compound	space group	system	functional	vacuum work function [eV]
(110) tetragonal Ca5Au3 surface	I4/mcm	terminated by half a layer of Au over 2 Ca	r2SCAN	3.0
Ti3SiC	Cmcm	(010) surface, ending in 2 Si over 2 Ti	r2SCAN	5.1